First-principles data

| formula | space group | system | theory | remark | result |
|---|---|---|---|---|---|
| gallium nitride (GaN) | P63mc | B4 structure, fully relaxed (pure) shear in the (10-10)[-12-10] system | DFT-r2SCAN | - | ρv² of the slowest elastic wave under 24.5% shear strain 20.8 GPa |
| a-HfO2 (6.7 OH/nm²) | - | C atom (bonded to 3 H and Al; 0.3 Å below the adsorbate-free surface's top heavy atom) of intact adsorbed AlMe2(OiPr), coverage = 0.84/nm2 | r2SCAN on r2SCAN+rVV10 geometries | one small patch, and a learned potential made the glass | atoms-in-molecules (AIM) charge on C in the ground state -0.71 e; Bader charge on core-ionised C, counting the hole's positive charge -1.37 e; Bader electrons gained by the adsorbate upon core-hole creation (overestimates the charge transfer) 0.11 |
| amorphous Si3N4 with 4.3 NH2 and 4.3 NH per 100 Å² of surface | - | bis(ethylcyclopentadienyl)ruthenium adsorbed on a full inhibitor layer of 2,2,6,6-tetramethyl-3,5-heptanedione (enol) (bound by Hthd + NH2* → C11H19O2* + NH3; 1.7 per nm²), cell footprint 1.16 nm² | transition-state theory on HSE06-D3(BJ)//r2SCAN+rVV10 | not checked against measurements; one patch of a glass that a learned potential made; the slab has a lower form; with estimated vibrations | Arrhenius parameter Ea of molecular desorption at 250 °C 0.69 eV; log10[k_des,mol (s⁻¹)] at 150 °C 10.0; log10[k_des,mol (s⁻¹)] at 250 °C 11.6; log10[k_des,mol (s⁻¹)] at 350 °C 12.6 |
| [Zn(H2O)6]²⁺ + H2P2O7²⁻ = [Zn(H2P2O7)(H2O)4] + 2 H2O (aqueous) | - | ligand, in any protonation state: pyrophosphate | ωB97M-V/C-PCM//B3LYP-D4 with no outer waters | the same calculation in ωB97M-V/SMD missed its lab check | base-10 logarithm of the binding constant K at 25 °C 17.9 |
| diamond cubic silicon | - | Y_{Si}, N↑ − N↓ equivalent to 0 μB at q = +1 and 1 μB at q = 0 | DFT-HSE06 | such values missed their lab check | reorganisation energy λ for q = +1, starting at the q = 0 equilibrium geometry 0.29 eV; electron–phonon coupling strength (Huang–Rhys factor) in charge state +1, from the geometry of charge state 0 29; effective phonon energy at charge +1, +1/0 configuration coordinate 10 meV; reorganisation energy λ for q = 0, starting at the q = +1 equilibrium geometry 0.15 eV; electron–phonon coupling strength (Huang–Rhys factor) in charge state 0, from the geometry of charge state +1 16; effective phonon energy at charge 0, +1/0 configuration coordinate 10 meV |
| a free-standing (111) film of 5 cation layers cut from polar orthorhombic (Pca21) Hf0.5Zr0.5O2 | - | polar axis c, Hf and Zr in alternate planes, with 1 × (F⁻ added on the positive face and H⁺ added on the negative face) per 45 Å² cell | r2SCAN+rVV10 | not checked against measurements; sensitive to the arrangement of H; the k-mesh can miss a band edge | ionization energy (IE) of the surface toward which the polarization points 7.36 eV; IE of the P⁻ face 6.17 eV; depth of the conduction band minimum below the vacuum level of the positive polar face 3.08 eV; P− surface electron affinity 1.89 eV; calculated electronic band gap (counting any surface states) 4.3 eV |
| BaPtSi | P213 | r2SCAN structure | HSE06 + Boltzmann transport with a constant relaxation time | the same calculation in r2SCAN missed its lab check on Hall coefficients for a constant mean free path | ordinary RH (295 K, B → 0) 10.8 ×10⁻¹⁰ m³/C |
| sapphire (aluminum oxide) | - | H_{i}-v_{O}, charge -1, C1 symmetry, local vibrational mode: the 2nd highest of 3, a bend or wag of H across its bonds to Al and Al | DFT-r2SCAN | - | proportion of the vibrational mode's kinetic energy localised on the hydrogen of the defect 0.91; kinetic energy distribution (KED) fraction for one oxygen atom in the vicinity of the defect 0.03; angle between the c axis and the displacement of the defect H atom 60 deg |
| Br–Ag pair (neutral atoms, isolated) | - | different orbitals for different spins, lowest state found | scalar-relativistic r2SCAN | - | Nα − Nβ at R = 0.9 Å 0.00; Nα − Nβ at R = 1 Å 0.00; Nα − Nβ at R = 1.1 Å 0.00; Nα − Nβ at R = 1.2 Å 0.00; Nα − Nβ at R = 1.3 Å 0.00; Nα − Nβ at R = 1.4 Å 0.00 |
| a 2-atom Cu cluster on Si0.5Ge0.5(100)-(2×1), with one H on each dimer atom | - | unreacted with the surface | rev-vdW-DF2 | the same calculation in r2SCAN+rVV10 missed its lab check; an atom lies within the surface; rests on an intact structure that is metastable against reacting with the surface | energy of the heaped or upright form less the flat-lying form 0.35 eV |
| amorphous In-Zn mixed oxide with a molar In-to-Zn ratio of 1:1 | - | O atom (bonded to 2 In and 2 Zn; 2.36 Å from the defect) at interstitial H (charge -1; as H on metal; nearest metals Zn at 1.6 Å, In at 2.1 Å, In at 2.3 Å, Zn at 2.6 Å and Zn at 3.1 Å) | LAK on r2SCAN geometries | such values missed their lab check; a learned potential made the glass; usually not the lowest form at this charge; includes a lasting rearrangement of the glass | oxygen-17 quadrupolar coupling C_Q 3.59 MHz |
| (100) crystal face of the δ form of ZnCl2 | - | top Zn atom (originally bonded to 4 Cl) carrying 2 NMe2 (the surface has 2 Cl fewer), simulation cell with a 1.82 nm² cross-section parallel to the surface | r2SCAN+rVV10 | - | atoms-in-molecules (AIM) Bader charge of Zn 1.16 e; total Bader charge of the ligands -0.93 e; Δz(Zn), outward positive 0.23 Å; shortest Zn-surface bond distance, d_min 2.32 Å; number of bonds still linking the Zn atom to the surface 2 |